Computed values

Task: estimate the r2SCAN+rVV10 result for P21/c-phase HfO2 with 6.25% of cation sites Gd, 3.12% of cation sites Ti and 1.56% of O sites vacant to compensate charge (no applied stress, one SQS realization with cell contents Hf29Gd2TiO63).
Answer: effective coordination number of Gd 6.7, mean bond length of Gd 2.283 Å, effective coordination number of Hf 6.6, mean bond length of Hf 2.124 Å, effective coordination number of Ti 5.3 and mean bond length of Ti 1.968 Å

Task: estimate the r2SCAN+rVV10 on rescaled PBEsol geometries result for the Co impurity on the (110) surface of cubic Mo (Im-3m) (Co embedded in the topmost layer at the base of the step, replacing one Mo, Co–Co spacing 8.1 Å along the step, steps running along [1-11] between 11.5 Å terraces on non-reconstructed vicinal (5 4 -1)) (remark: relaxed with another moment than this method's).
Answer: magnetic moment of Co 1.9 μB

Q: What does DD-PBE0 give for interstitial H in amorphous In-Ga oxide (In:Ga = 3:1) (180-atom sample no. 8, Fermi level at the conduction band minimum, against ½H2) (remark: a learned potential made the glass; the activation energy is too high, to judge by measurements)?
A: The lowest formation energy plus long-range migration barrier (charge +1) is 0.22 eV.

Q: What does r2SCAN+rVV10 give for strontium-doped ZrO2, antipolar orthorhombic phase (Pbca), 3.12% of cation sites doped, 1.56% of oxygen sites vacant as compensation (in-plane lattice fixed to the polar phase's (111) plane at -3% biaxial strain, most stable orientation of this phase, one Zr31SrO63 special quasirandom structure)?
A: The volume per cation site is 32.88 Å³ and the mean in-plane stress (positive if tensile) is -11.1 GPa.

Task: estimate the HSE06 on r2SCAN geometries result for a Zn atom (bonded to 4 O; 2.68 Å from the defect) at interstitial H (charge -1; as a hydroxyl; nearest metals Zn at 2.4 Å, Zn at 2.5 Å, Zn at 2.7 Å, In at 3.2 Å and Ga at 3.3 Å) in amorphous InGaZnO4 with a low mass density of 5.53 g cm⁻³ (remark: such values missed their lab check; a learned potential made the glass; it may ionize in a larger cell; metals trap two of the electrons, and in HSE06 such forms are almost never as stable as charge +1; includes a lasting rearrangement of the glass).
Answer: quadrupole coupling C_Q of ⁶⁷Zn -12.4 MHz

Task: estimate the r2SCAN-D4//ωB97X-D3(BJ) result for the gas-phase ion-pair formation e⁻ + ZnMe(CH2tBu) → Zn(CH2tBu)⁺ + CH3⁻ + e⁻ (remark: not checked against measurements).
Answer: thermochemical threshold energy at 0 K 9.81 eV

Task: estimate the rev-vdW-DF2 result for the transition state for diffusion of O into the Cu(111) surface (2.0 O atoms/nm², between its most stable site up to 2.15 Å deep and that 2.15 to 4.3 Å deep).
Answer: height of O above the clean surface's top atoms -1.94 Å, distance from O to the nearest Cu 1.81 Å and Bader charge of O -1.01 e

Q: What does LAK give for interstitial O in a stack of amorphous SiO2 between Pt(111) electrodes (1.0 Å from the electrode's outer plane at interface 2, 9.9×10¹³ per cm²) (remark: one site in one model; run without spin)?
A: The number of Bader electrons that the electrode gains from the defect is -0.78 and the Bader charge of the O atom is -0.80 e.